First-principles data

| crystal | system | theory | remark | min. nonbonded d(F···Si), F in adsorbate, Si in surface [Å] | largest change in S-F bond length on adsorption [Å] |
|---|---|---|---|---|---|
| SF6 on an a-SiO2 surface with an OH density of 4.1 nm⁻² | non-dissociative adsorption, θ = 0.69 nm⁻² | r²SCAN+rVV10 | one small patch, and a learned potential made the glass; the surface is metastable, as it has a lower form | 3.28 | 0.022 |